{"formula": "cubic silicon", "sg": "Fd-3m, No. 227", "case": "perfect 60° dislocation with an interstitial Na at its core,, Burgers vector 1/2⟨110⟩, line along ⟨110⟩, glide plane (111), core structure: glide set, with a 5/7 ring and its core atoms paired along the line, one defect per 15.4 Å of line", "xc": "HSE06 on r2SCAN geometries", "remark": "the same calculation in r2SCAN missed its lab check", "binding energy to the dislocation (positive if they attract, charge +1) [eV]": 1.92}
{"formula": "hexagonal silicon carbide", "sg": "P6_3mc, No. 186", "case": "Ta_Si at the C-core 30° Shockley partial in the basal plane, 4H polytype, Burgers vector 1/3⟨1-100⟩, line along ⟨11-20⟩, glide plane (0001), core structure: glide set, with its core atoms paired along the line, one defect per 12.3 Å of line", "xc": "HSE06 on r2SCAN geometries", "remark": "the same calculation in r2SCAN missed its lab check in Si", "binding energy to the dislocation (positive if they attract, Fermi level 0.46 eV above the valence band) [eV]": 0.80, "binding energy to the dislocation (positive if they attract, Fermi level 2.39 eV above the valence band) [eV]": 2.06}